Calculated properties

| crystal | space group | system | method | formation energy [eV] |
|---|---|---|---|---|
| NbZrSrBaO₆ | R3̄ | neutral Zr-site vacancy (V_Zr), under zirconium-rich conditions | r2SCAN meta-GGA | 0.47 |
| ScTi3Ni3Pt9 | P4/mmm | neutral Ni vacancy, Ni-rich | r2SCAN meta-GGA | 1.13 |
| Be₃AsN | Pm3̄m | neutral N-site vacancy (V_N), under nitrogen-rich conditions | r2SCAN meta-GGA | 3.45 |
| TiHfCa₂O₆ | P2₁/c | neutral O-site vacancy (V_O), under oxygen-rich conditions | r²SCAN+U | 6.15 |